Q: What does r2SCAN meta-GGA give for ScTa(PO4)2(SO4) in Cc?
A: The formation energy is -2.57 eV per atom.

Q: What does r2SCAN+rVV10 give for Na2CdSnS4 in I-4?
A: The formation energy is -0.94 eV per atom.